ordered Li2Te0.5Se0.5S2 in C2/m, monoclinic / SevenNet-l3i5 (machine-learned potential) (remark: doubtful: it relaxed to a cell whose proportions differ from the given one's by over 8%) / lowest optical phonon frequency at Γ (imaginary shown as negative): -140.3 1/cm
ordered PbS0.25Se0.25Te0.5 in R-3m, rhombohedral / r2SCAN / lowest optical phonon frequency at Γ (imaginary shown as negative): 12.20 1/cm
Sr3Ag2Mg2P4 in P-3m1 / PET-OMAD-S (machine-learned potential) / lowest optical phonon frequency at Γ (imaginary shown as negative): 56.35 1/cm
LuScTe2BrCl in Pmm2, orthorhombic, (001) in-plane biaxial strain of +3% / r2SCAN+D3(BJ) / lowest optical phonon frequency at Γ (imaginary shown as negative): 52.51 1/cm
YNiHgGe2 in I-4m2, tetragonal, +2.25% biaxial strain in (001), no Poisson relaxation / r2SCAN / lowest optical phonon frequency at Γ (imaginary shown as negative): -26.02 1/cm
LaNiGe3 in I4mm, tetragonal / PBEsol / lowest optical phonon frequency at Γ (imaginary shown as negative): 106.7 1/cm
ordered Sr0.2Ca0.8O in C2/m, monoclinic / PBEsol / lowest optical phonon frequency at Γ (imaginary shown as negative): 130.3 1/cm / relative permittivity ε_r (electronic contribution, averaged over directions): 3.866 / static refractive index n(0) averaged over directions: 1.966
Al2Te5 in Cmc2_1, orthorhombic / r2SCAN+D3(BJ) / lowest optical phonon frequency at Γ (imaginary shown as negative): 17.71 1/cm
CaAgAsO4 in Cmcm, orthorhombic / MACE-MPA-0+D3(BJ) (machine-learned potential) / lowest optical phonon frequency at Γ (imaginary shown as negative): 31.46 1/cm
KAlTe2 in C2/c, monoclinic / PBEsol / lowest optical phonon frequency at Γ (imaginary shown as negative): 14.04 1/cm / relative permittivity ε_r (electronic contribution, averaged over directions): 5.482 / static refractive index n(0) averaged over directions: 2.341
NbZrCN in R3m, rhombohedral / PBEsol / lowest optical phonon frequency at Γ (imaginary shown as negative): 158.5 1/cm
Ba2IrO4 in I4/mmm, tetragonal, under uniaxial strain of -0.5% in the [110] direction / r2SCAN / lowest optical phonon frequency at Γ (imaginary shown as negative): 95.04 1/cm
ScCu4Cd in F-43m, cubic, (110) in-plane biaxial strain of -1.2% / PBEsol / lowest optical phonon frequency at Γ (imaginary shown as negative): 111.3 1/cm
CrGeSTe in R-3m / PBEsol / lowest optical phonon frequency at Γ (imaginary shown as negative): 63.06 1/cm
Cu3Sn in P63/mmc, -1.5% biaxial strain in the (11-20) plane / PET-MAD-S 1.6 (machine-learned potential) / lowest optical phonon frequency at Γ (imaginary shown as negative): 74.32 1/cm
rhombohedral Ni3C, under uniaxial strain of -1% in the [11-20] direction / MACE-MPA-0 (machine-learned potential) / lowest optical phonon frequency at Γ (imaginary shown as negative): 118.3 1/cm